First-principles data

formula; system; functional; remark; result
gaseous ScCl2(OiPr); -; PBE0-D3(BJ); -; "dipole moment of the molecule, μ 3.68 D; HOMO level -8.44 eV; calculated ΔE_HOMO-LUMO 6.01 eV; ZPE correction to the electronic energy 263.6 kJ/mol; absolute entropy at 298 K (standard state) 441 J/(mol K); harmonic frequency of the mode with the highest IR intensity 1204 1/cm"
gaseous ReMe(CO)5; -; PBE0-D3(BJ); -; "dipole moment of the molecule, μ 0.09 D; HOMO level -7.58 eV; calculated ΔE_HOMO-LUMO 5.80 eV; ZPE correction to the electronic energy 207.2 kJ/mol; absolute entropy at 298 K (standard state) 486 J/(mol K); harmonic frequency of the mode with the highest IR intensity 2112 1/cm"
gaseous SnCl2Br2; name: dibromodichlorotin; ωB97M-V without VV10//ωB97X-D3(BJ); -; permanent dipole moment (PDM) 0.57 D
two-atom system of uncharged Ga and Ge in free space; lowest electronic state found, positive if the Ge end is positive; scalar-relativistic r2SCAN; -; "dipole at 0.25 Å internuclear separation 3.19 D; dipole at 0.3 Å internuclear separation 1.52 D; dipole at 0.35 Å internuclear separation 0.15 D; dipole at 0.4 Å internuclear separation 0.22 D; dipole at 0.45 Å internuclear separation 0.76 D; dipole at 0.5 Å internuclear separation 0.74 D"
gaseous CBr3; name: tribromomethyl radical; ωB97M-V without VV10//ωB97X-D3(BJ); -; permanent dipole moment (PDM) 0.17 D
gaseous RhH(NH2)Cl(PF3)2; -; ωB97X-D3(BJ); -; electric dipole magnitude 4.02 D
gaseous [V(SH)4]2; -; PBE0-D3(BJ); a ground state's spin is unsure; "dipole moment of the molecule, μ 2.04 D; HOMO level -6.74 eV; calculated ΔE_HOMO-LUMO 2.74 eV; ZPE correction to the electronic energy 207.4 kJ/mol; absolute entropy at 298 K (standard state) 614 J/(mol K); harmonic frequency of the mode with the highest IR intensity 407 1/cm"
gaseous Sn(C6H6NSe)(Me)2Cl (C6H6NSe has SMILES Cc1cccnc1[Se-]); from the crystal with space group P21/c, 4 formula units per primitive cell; rev-vdW-DF2; -; "magnitude of the molecular dipole 7.01 D; mean Sn-Cl bond length 2.431 angstrom; mean Sn-Se bond length 2.610 angstrom; mean Sn-N bond length 2.526 angstrom; mean Sn-C bond length 2.152 angstrom"
two-atom system of uncharged Pd and Cd in free space; lowest electronic state found, positive if the Cd end is positive; scalar-relativistic r2SCAN; -; dipole at 2.4 Å internuclear separation 0.26 D
gaseous BiMeCl2; -; PBE0-D3(BJ); -; "dipole moment of the molecule, μ 4.01 D; HOMO level -7.75 eV; calculated ΔE_HOMO-LUMO 5.82 eV; ZPE correction to the electronic energy 99.4 kJ/mol; absolute entropy at 298 K (standard state) 365 J/(mol K); harmonic frequency of the mode with the highest IR intensity 320 1/cm"
gaseous SbH2(NHMe); name: dihydrido(methylamido)antimony; ωB97M-V without VV10//ωB97X-D3(BJ); -; permanent dipole moment (PDM) 0.83 D
gaseous In(Me-amd); name: (N,N'-dimethylacetamidinato)indium; ωB97M-V without VV10//ωB97X-D3(BJ); -; permanent dipole moment (PDM) 2.01 D
gaseous HfCpMe3; -; PBE0-D3(BJ); -; "dipole moment of the molecule, μ 1.33 D; HOMO level -7.08 eV; calculated ΔE_HOMO-LUMO 6.47 eV; ZPE correction to the electronic energy 489.0 kJ/mol; absolute entropy at 298 K (standard state) 463 J/(mol K); harmonic frequency of the mode with the highest IR intensity 825 1/cm"
gaseous [NbEt5]2; -; PBE0-D3(BJ); -; "dipole moment of the molecule, μ 0.22 D; HOMO level -6.62 eV; calculated ΔE_HOMO-LUMO 5.12 eV; ZPE correction to the electronic energy 1692.6 kJ/mol; absolute entropy at 298 K (standard state) 927 J/(mol K); harmonic frequency of the mode with the highest IR intensity 3022 1/cm"
gaseous MoSCl4; name: tetrachlorosulfidomolybdenum; ωB97M-V without VV10//ωB97X-D3(BJ); -; permanent dipole moment (PDM) 2.01 D
two-atom system of uncharged Li and Mg in free space; lowest electronic state found, positive if the Mg end is positive; scalar-relativistic r2SCAN; -; "dipole at 0.05 Å internuclear separation 0.17 D; dipole at 0.07 Å internuclear separation 0.42 D; dipole at 0.1 Å internuclear separation 0.37 D; dipole at 0.125 Å internuclear separation 0.10 D; dipole at 0.15 Å internuclear separation -0.13 D; dipole at 0.2 Å internuclear separation -0.39 D"
gaseous AsH; name: arsenic monohydride; ωB97M-V without VV10//ωB97X-D3(BJ); -; permanent dipole moment (PDM) 0.09 D
an isolated pair of neutral Ne and Zr atoms; lowest electronic state found, positive if the Zr end is positive; scalar-relativistic r2SCAN; -; "dipole at 1.8 Å internuclear separation -1.80 D; dipole at 2 Å internuclear separation -1.87 D; dipole at 2.2 Å internuclear separation -1.48 D; dipole at 2.4 Å internuclear separation -1.17 D; dipole at 2.6 Å internuclear separation -0.90 D; dipole at 2.8 Å internuclear separation -0.67 D"
gaseous Zn(tBu)2; -; PBE0-D3(BJ); -; "dipole moment of the molecule, μ 0.00 D; HOMO level -5.98 eV; calculated ΔE_HOMO-LUMO 5.61 eV; ZPE correction to the electronic energy 630.9 kJ/mol; absolute entropy at 298 K (standard state) 467 J/(mol K); harmonic frequency of the mode with the highest IR intensity 2981 1/cm"
an isolated pair of neutral Rb and Xe atoms; lowest electronic state found, positive if the Xe end is positive; scalar-relativistic r2SCAN; -; "dipole at 2.2 Å internuclear separation -0.18 D; dipole at 2.4 Å internuclear separation 0.73 D; dipole at 2.6 Å internuclear separation 1.49 D; dipole at 2.8 Å internuclear separation 1.99 D; dipole at 3 Å internuclear separation 2.25 D; dipole at 3.25 Å internuclear separation 2.30 D"
gaseous RhCl2Br; name: bromodichlororhodium; ωB97M-V without VV10//ωB97X-D3(BJ); a ground state's spin is unsure; permanent dipole moment (PDM) 2.20 D
two-atom system of uncharged Zn and Ge in free space; lowest electronic state found, positive if the Ge end is positive; scalar-relativistic r2SCAN; -; "dipole at 0.25 Å internuclear separation 0.13 D; dipole at 0.3 Å internuclear separation 0.11 D; dipole at 0.35 Å internuclear separation 0.34 D; dipole at 0.4 Å internuclear separation 0.45 D; dipole at 0.45 Å internuclear separation 0.54 D; dipole at 0.5 Å internuclear separation 2.45 D"
gaseous Si(GeH3)(OMe)3; name: (germyl)trimethoxysilane; ωB97M-V without VV10//ωB97X-D3(BJ); -; permanent dipole moment (PDM) 1.58 D
gaseous LaH2(OH); name: dihydrido(hydroxo)lanthanum; ωB97M-V without VV10//ωB97X-D3(BJ); -; permanent dipole moment (PDM) 4.60 D
gaseous AlMe3(OMe2); name: (dimethyl ether)trimethylaluminium; ωB97M-V without VV10//ωB97X-D3(BJ); -; permanent dipole moment (PDM) 4.60 D
gaseous Zr(C5H5)2(Me)Cl; from the crystal with space group P21/c, 4 formula units per primitive cell, an ordered model of a disordered crystal; rev-vdW-DF2; -; "magnitude of the molecular dipole 3.34 D; mean Zr-Cl bond length 2.423 angstrom; mean Zr-C bond length 2.510 angstrom"
gaseous BMe2(PH3); name: dimethyl(phosphine)boron; ωB97M-V without VV10//ωB97X-D3(BJ); -; permanent dipole moment (PDM) 2.16 D
gaseous EtCOOH; name: propionic acid; ωB97M-V without VV10//ωB97X-D3(BJ); -; "permanent dipole moment (PDM) 1.64 D; mean static electronic polarizability volume α′ 6.81 Å³"
gaseous AlCl2; -; PBE0-D3(BJ); -; "dipole moment of the molecule, μ 1.49 D; HOMO level -6.72 eV; calculated ΔE_HOMO-LUMO 3.38 eV; ZPE correction to the electronic energy 7.0 kJ/mol; absolute entropy at 298 K (standard state) 290 J/(mol K); harmonic frequency of the mode with the highest IR intensity 571 1/cm"
gaseous Rh(NH2)(OAc)2; name: bis(acetato)(amido)rhodium; ωB97M-V without VV10//ωB97X-D3(BJ); -; permanent dipole moment (PDM) 0.38 D
gaseous W(NH2NH)Cl5; -; ωB97X-D3(BJ); -; electric dipole magnitude 5.92 D
an isolated pair of neutral Cd and Sn atoms; lowest electronic state found, positive if the Sn end is positive; scalar-relativistic r2SCAN; -; "dipole at 0.8 Å internuclear separation 0.87 D; dipole at 0.9 Å internuclear separation 0.89 D; dipole at 1 Å internuclear separation 0.42 D; dipole at 1.1 Å internuclear separation -0.68 D; dipole at 1.2 Å internuclear separation 0.11 D; dipole at 1.3 Å internuclear separation 0.42 D"